First-principles data

Crystal & Symmetry & Theory & Surface energy [J/m2] \\
\hline
monoclinic CH$_{2}$ClF (011) surface & P2$_{1}$ & r²SCAN+rVV10 & 0.19 \\